rhombohedral I1 P1 Rb4 (R$\bar{3}$m) by HSE06 (remark: without LO-TO splitting) => highest optical phonon frequency at Γ 194 cm-1
N3SO2F (Cc), at 1.5 GPa by HSE06+D3(BJ) => lowest ω$_{opt}$(Γ) (< 0 if imaginary) 55.83 cm-1
Cd2BiSbO6 (R-3) by SevenNet-0 (machine-learned potential) (remark: without LO-TO splitting) => highest optical phonon frequency at Γ 620 cm-1
orthorhombic Br1 F2 I1 O2 Sn4 (Cmm2) by r2SCAN (remark: doubtful: the cell and its end members may not have kept one structure) => ΔE$_{mix}$ vs. Cmme Sn$_{2}$OFBr and Cmme Sn$_{2}$OFI 2.487 meV atom⁻¹
Sr2HFCl2 (P-4m2) by HSE06 => theoretical band gap 5.59 eV
SrIrGe2 (R-3m) by OFR2 => DOS within ~0.2 eV of E$_{F}$ 0.572 states/eV per atom, mean Fermi speed 4.214 10⁵ m/s
tetragonal Hf2 Se1 Si2 Te1 (P4mm) by PBEsol => lowest ω$_{opt}$(Γ) (< 0 if imaginary) 79.58 cm-1
tetragonal Al3 In1 Sb4 (I$\bar{4}$2m) by PBEsol (remark: without LO-TO splitting) => highest optical phonon frequency at Γ 322 cm-1
tetragonal Au1 Nb7 (P4/mmm), at 8 GPa by r2SCAN => volume strain ε$_{V}$ -3.975 %
trigonal trimagnesium diphosphide (P$\bar{3}$m1) by r2SCAN => lowest ω$_{opt}$(Γ) (< 0 if imaginary) 149.2 cm-1
Mg5PdAl (P4/mmm) by r2SCAN => DOS within ~0.2 eV of E$_{F}$ 0.315 states/eV per atom
tetragonal Be1 Hg1 Te4 Zn2 (P$\bar{4}$2m) by HSE06 => theoretical minimum direct band gap 1.662 eV, m$_{h}$* (harmonic average over directions) 0.226 m₀
monoclinic Ca1 Ra3 Se3 Sr2 Te3 (Cm) by r2SCAN => one-third of the trace of the high-frequency dielectric tensor 5.117, n$_{avg}$ (long-wavelength limit, mean over directions) 2.262
delafossite YCuO2 (R-3m), -2% uniaxial strain along [11-20] by r2SCAN => ε(0) 10.2
monoclinic Ga1 In3 N2 P1 Sb1 (Cm) by optPBE-vdW => theoretical band gap 0.00 eV
hexagonal Al3 Ca3 Ge2 Zn1 (P$\bar{6}$2m) by optB88-vdW => DOS within ~0.2 eV of E$_{F}$ 0.338 states/eV per atom